AuCu5Sn6 (P-3m1)
functional: r²SCAN
mean density of states in a window of roughly ±0.4 eV centred on E$_F$: 0.313 states/eV per atom